Q: What does LDA give for YHf2Al4 (I4/mmm) (-1.6% biaxial strain in the (001) plane)?
A: The density of electronic states g(E) within roughly 0.2 eV on either side of the Fermi level is 0.809 states/eV per atom.

Task: estimate the rev-vdW-DF2 result for LuSe5 (Cmcm).
Answer: atomic volume 27 Å^3/atom

Q: What does PBEsol give for Cd2CrAl3O8 (#166)?
A: The heat of formation is -2.4 eV/atom.

Task: estimate the r2SCAN result for Nb2RuCo3 (R-3m) (-1.5% biaxial strain in the (0001) plane).
Answer: lattice parameter a 4.696 Å, lattice constant c 12.21 Å, density 9.907 g/cc, mean nearest-neighbor separation 2.504 Å, shortest bond length from Nb to its first coordination sphere 2.768 Å and maximum distance from Nb to its first-shell neighbors 2.941 Å